Compound  Space group  Case  Functional  Remark  Result
Hg$_2$PbS$_5$Zn$_2$  Imm2, No. 44  -  MACE-MPA-0 (machine-learned potential)  -  lowest optical phonon at the zone centre (negative if imaginary) 19.78 cm⁻¹
HfN$_2$W  P$\bar{3}$m1, No. 164  -  MACE-MPA-0 (machine-learned potential)  -  lowest optical phonon at the zone centre (negative if imaginary) 93.99 cm⁻¹
C$_2$MgSc$_2$  P$\bar{6}$m2, No. 187  +1% biaxial strain in the (0001) plane  DFT (LDA)  doubtful  lowest optical phonon at the zone centre (negative if imaginary) 116.3 cm⁻¹
Au$_2$CaIn  Fm$\bar{3}$m, No. 225  on the lattice of YAu2In  PET-OMAD-S (machine-learned potential)  -  lowest optical phonon at the zone centre (negative if imaginary) 54.89 cm⁻¹
lanthanum copper oxysulfide (LaCuOS)  P4/nmm, No. 129  +1.5% uniaxial strain along [110]  DFT-PBEsol  -  lowest optical phonon at the zone centre (negative if imaginary) 66.74 cm⁻¹; mean electronic relative permittivity 7.608; long-wavelength refractive index (mean over directions) 2.758
Mg$_3$SeTe$_2$  Imm2, No. 44  +2.25% biaxial strain in the (010) plane  CHGNet 0.3.0 (machine-learned potential)  -  lowest optical phonon at the zone centre (negative if imaginary) 40.73 cm⁻¹
dhcp aluminum  P6$_3$/mmc, No. 194  -  DFT (LDA)  -  lowest optical phonon at the zone centre (negative if imaginary) 84.62 cm⁻¹
hexagonal nickel(II) telluride  -  +1% biaxial strain in the (0001) plane, other dimensions held  PW91  -  lowest optical phonon at the zone centre (negative if imaginary) 40.07 cm⁻¹
CNbSiSn  Cm, No. 8  -  PET-OMat-S (machine-learned potential)  -  lowest optical phonon at the zone centre (negative if imaginary) -77.80 cm⁻¹
FeSi-type osmium monosilicide  P2$_1$3, No. 198  -  PET-OMat-S (machine-learned potential)  -  lowest optical phonon at the zone centre (negative if imaginary) 120.7 cm⁻¹
CdZnSeTe  R3m  -1.6% biaxial strain in the (0001) plane  PET-MAD-S 1.6 (machine-learned potential)  -  lowest optical phonon at the zone centre (negative if imaginary) 41.19 cm⁻¹
stannous oxide (SnO)  -  isolated sheet, -0.5% biaxial strain in its plane  DFT-PBE  doubtful: the differences between the cells may be largely numerical noise or rounding  lowest optical phonon at the zone centre (negative if imaginary) 86.95 cm⁻¹
K4NaCl5  I4/m  at 8 GPa  DFT-PBE  -  lowest optical phonon at the zone centre (negative if imaginary) 56.48 cm⁻¹; mean electronic relative permittivity 2.604; long-wavelength refractive index (mean over directions) 1.614; birefringence (extraordinary less ordinary index) 0.002
GaInPSb  Pmm2  -2% biaxial strain in the (001) plane  DFT-PBE  -  lowest optical phonon at the zone centre (negative if imaginary) 50.26 cm⁻¹
Pt2Ni6GeSi3  Pm  -  SevenNet-l3i5 (machine-learned potential)  doubtful: it relaxed to a cell whose proportions differ from the given one's by over 8%  lowest optical phonon at the zone centre (negative if imaginary) 56.72 cm⁻¹
NbRu$_2$Ti  P4/mmm, No. 123  -  DFT-PBEsol  -  lowest optical phonon at the zone centre (negative if imaginary) 141.7 cm⁻¹
beta′-AuZn  -  +2% biaxial strain in the (001) plane, other dimensions held  DFT-PBEsol  -  lowest optical phonon at the zone centre (negative if imaginary) 123.5 cm⁻¹
Ga2AsSb  P3m1  -  WC  -  lowest optical phonon at the zone centre (negative if imaginary) 42.18 cm⁻¹
MgAgAs-type LuPtSb  -  -  DFT-r2SCAN  -  lowest optical phonon at the zone centre (negative if imaginary) 134.6 cm⁻¹
3R-MoTe2  R3m  -  optB88-vdW  -  lowest optical phonon at the zone centre (negative if imaginary) 113.7 cm⁻¹
PbSi4Ge5  I-4m2  -  PET-OMAD-S (machine-learned potential)  -  lowest optical phonon at the zone centre (negative if imaginary) 22.80 cm⁻¹
hexagonal tungsten disilicide  -  +1% biaxial strain in the (11-20) plane  PET-MAD-S 1.6 (machine-learned potential)  -  lowest optical phonon at the zone centre (negative if imaginary) 147.9 cm⁻¹
Al$_2$AsP  R3m, No. 160  -  DFT-PBEsol  -  lowest optical phonon at the zone centre (negative if imaginary) 86.12 cm⁻¹
AuCuCl2  P3m1  -  PET-OMat-S (machine-learned potential)  -  lowest optical phonon at the zone centre (negative if imaginary) -62.85 cm⁻¹